[r²SCAN] ordered Li2Mg0.5Hg0.5 in P-3m1, (02-21) surface (remark: perhaps lowered by a distortion): surface energy = 0.62 J/m2
[r2SCAN+rVV10] Ge2Te3 in P-31m, (10-12) surface: surface energy = 0.29 J/m2
[r²SCAN] LiYNi2Ge2 (lithium yttrium nickel germanide) in Pmc21: mean surface energy of the equilibrium shape = 1.255 J/m², share of the equilibrium shape on its main form of face = 29 %, flatness of the equilibrium shape = 1.25, elongation of the equilibrium shape = 1.07, sphericity of the equilibrium shape = 0.94, formation energy of a 5 nm particle = -0.443 eV per atom
[r²SCAN] Tb2Ni2Sn intermetallic in P4/mbm, (201) surface, without spin polarization: work function = 3.62 eV
[r2SCAN+rVV10] spinel cadmium aluminum selenide, (100) surface: surface energy = 0.59 J/m2
[r²SCAN] MnIr7N16 (manganese iridium nitride) in P1: net magnetic moment = 0.00 μB/atom
[r²SCAN] Fe8Al in R-3, (10-10) surface: surface energy = 2.42 J/m2
[a search for surface states (r2SCAN)] B3 beryllium telluride: calculated reach of empty surface states into the gap = 0.38 eV, calculated reach of filled surface states into the gap = 0.00 eV, calculated part of the gap that surface states fill = 0.38 eV
[r²SCAN] Sc2SbTe in R-3m, (10-14) surface (remark: on (10−14), N next to Sc, H to Sb and Sc): barrier to splitting gaseous NH3 in r2SCAN = 0.57 eV, barrier to splitting adsorbed NH3 in r2SCAN = 1.65 eV, transition-state energy for splitting NH3 in r2SCAN = 0.574 eV
[r²SCAN] FeIr3 intermetallic in I4/mmm: formation energy = -0.10 eV/atom
[r²SCAN] Zr2CoCuGe2 (zirconium cobalt copper germanide) in P3m1: calculated band gap = 0.00 eV
[r²SCAN] Tm2GeO5 in Pnma: formation energy = -3.25 eV/atom
[r2SCANh] cubic lead titanate: calculated least direct gap = 2.60 eV, density = 8.33 g/cm³, energy above competing phases = 32 meV/atom; vs lab value: PbTiO3 (P4mm): density = 7.94 g/cm³
[r2SCAN+rVV10] BaZrF6 in P21/c: density = 5.14 g/cm³, energy above competing phases = -8 meV/atom, cohesive energy = 5.91 eV/atom
[r2SCAN+rVV10] AuSn3Se2 (gold tin selenide) in P-3m1: formation energy = -0.29 eV/atom
[r²SCAN] Rh2SnAs (rhodium tin arsenide) in P21/c, (011) surface: surface energy = 1.28 J/m2